bond-breaking attack by two HF on the Si–C bond of the low-k SiOCH model cluster Si(OH)F2–CH3 in water, 3 more waters included explicitly, 1 mol dm⁻³ etchant with its components already associated, proceeds associatively | ωB97M-V/C-PCM//B3LYP-D4 (remark: this method missed its lab check; B3LYP-D4 and ωB97M-V disagree, so the saddle may be misplaced) | Gibbs free energy barrier at 25 °C (largest rise from the reactants or any preceding minimum) 158.0 kJ/mol | per-bond log10 TST rate (rate in s⁻¹) for 1 M preassociated etchant at T = 25 °C -14.9